When the SrPtTeO<sub>6</sub>(11-20) surface (space group P312) (10.5 Å film) is calculated with HISS, the E<sub>vac</sub> − E<sub>VBM</sub> is 7.55 eV. When a two-dimensional (2D) nanosheet of SnGe<sub>5</sub>S<sub>6</sub> is calculated with PBE0@PBE (remark: doubtful), the E<sub>vac</sub> − E<sub>VBM</sub> is 5.33 eV. When the BaSr<sub>2</sub>CrF<sub>8</sub>(110) surface (space group P-1) (3.5 Å film) is calculated with r2SCAN+rVV10, the E<sub>vac</sub> − E<sub>VBM</sub> is 5.04 eV. We ran PBEsol on the (100) surface of Ga3Al2P3Sb2 (space group Imm2) (4.0 Å film) and found that its E<sub>vac</sub> − E<sub>VBM</sub> is 5.42 eV. When the Ag<sub>2</sub>CdGeSe<sub>3</sub>Te(010) surface (space group Cm) (16.8 Å film) is calculated with GAM, the E<sub>vac</sub> − E<sub>VBM</sub> is 5.44 eV. When the (11-20) surface of CsHgBiF6 (space group P312) (9.4 Å film) is calculated with r2SCAN, the E<sub>vac</sub> − E<sub>VBM</sub> is 6.73 eV. We ran LDA on the ZnAl<sub>2</sub>Se<sub>4</sub>(101) surface (space group I-42m) (9.7 Å film) and found that its E<sub>vac</sub> − E<sub>VBM</sub> is 6.16 eV. We ran HSE06 on the (100) surface of PbSnO3 (space group C2/m) (6.3 Å film) and found that its E<sub>vac</sub> − E<sub>VBM</sub> is 7.61 eV. When the GaAlP<sub>2</sub>(11-20) surface (space group R-3m) (3.8 Å film) is calculated with LDA, the E<sub>vac</sub> − E<sub>VBM</sub> is 5.24 eV. We ran PBEsol on the Sr<sub>4</sub>SbBr<sub>5</sub>(010) surface (space group C2/m) (9.2 Å film) and found that its E<sub>vac</sub> − E<sub>VBM</sub> is 3.84 eV. When a sheet of Pt2SSe3 (space group Cm) (1 layer) is calculated with LDA (remark: doubtful), the E<sub>vac</sub> − E<sub>VBM</sub> is 6.05 eV. When the LiCaGaN<sub>2</sub>(010) surface (space group P2<sub>1</sub>/c) (13.8 Å film) is calculated with PBEsol, the E<sub>vac</sub> − E<sub>VBM</sub> is 3.96 eV.